crystal  symmetry  system  theory  CBM depth below vacuum [eV]
InAlS2  C2, No. 5  (100) slab, 10.0 Å thick layer  hybrid DFT (HSE06)  3.0
Cd2SnS2Se  P3m1, No. 156  (11-20) slab, 4.0 Å thick layer  SOGGA  3.4
CdZn2O3  Cc, No. 9  (010) slab, 5.0 Å thick layer  r2SCAN+D4  4.2
HgGa2Po4  I-42m  (101) surface, 11.0 Å film  DFT (r2SCAN)  4.1
tetragonal scheelite BiVO4  I41/a  (101) surface, 4.7 Å film  PBEsol+U  3.3
Mg2SeTe  R3m  (11-20) surface, 6.6 Å film  DFT (PBEsol)  3.4
BeHgZn3Te5  Imm2, No. 44  (100) slab, 8.5 Å thick layer  hybrid DFT (HSE06)  3.4
TaWReS6  Cm, No. 8  nanosheet, 1 layer thick  HSE06+D3(BJ)  4.3
RaAg2SnSe4  I222, No. 23  (010) slab, 11.3 Å thick layer  hybrid DFT (HSE06)  3.9
Rb2LiAlH6  Fm-3m, No. 225  (110) slab, 5.6 Å thick layer  DFT (PBEsol)  1.9
Ag2TeI6  -  nanosheet  DFT (PBEsol)  4.3
Sr2Sn  -  (001) slab, t ≈ 10 Å, outermost Sr atoms replaced with Ca  DFT (r2SCAN)  2.4